Simulation summary

With PBE+D3(BJ), we obtain for Cd5S3SeTe (11-20) [R3m] (4.2 Å film) an electron affinity (EA) of 3.65 eV.
Calculations on a sheet of GeBiSbTe4 with DFT-r2SCAN (remark: doubtful) yield an electron affinity (EA) of 4.56 eV.
Calculations on the (001) surface of diamond cubic Si [Fd-3m] (5.4 Å film, hydrogen-capped) with DFT-PBEsol yield an electron affinity (EA) of 3.45 eV.
Calculations on a two-dimensional structure of InSbSe3 with DFT-HSE06 (remark: doubtful) yield an electron affinity (EA) of 4.41 eV.
Calculations on the (100) facet of rutile (titanium(IV) oxide) (13.9 Å film) with DFT-r2SCAN yield an electron affinity (EA) of 5.40 eV. In the lab, TiO2 (rutile, P42/mnm) shows an electron affinity of 3.9 eV (approximate).
With PBE+D3(BJ), we obtain for a two-dimensional structure of Ga2SeS [P-3m1] (2 layers) an electron affinity (EA) of 3.75 eV.
With PBE+D3(BJ), we obtain for a sheet of Y2GeI2 [R-3m] (1 layer) an electron affinity (EA) of 4.36 eV.
Calculations on wurtzite carborundum (10-10) (8.0 Å film, hydrogen-capped) with HSE06@PBE yield an electron affinity (EA) of 1.59 eV.
Calculations on the (10-10) facet of zinc monoxide (ZnO) (8.5 Å film) with DFT-PBEsol yield an electron affinity (EA) of 4.53 eV. In the lab, it shows an electron affinity of 4.6 eV (single crystal, (10-10) face, sputtered and annealed, extrapolated to time zero after annealing, ARUPS).
With DFT-PBE, we obtain for a two-dimensional structure of MgGeBr6 an electron affinity (EA) of 5.59 eV.
Calculations on SnCdSrH2 (11-20) [P3m1] (7.1 Å film) with DFT (LDA) yield an electron affinity (EA) of 3.95 eV.
With WC, we obtain for wurtzite indium monoantimonide (10-10) [P63mc] (16.2 Å film) an electron affinity (EA) of 4.18 eV. When InSb (F-43m) is measured, the electron affinity is 4.59 eV (300 K).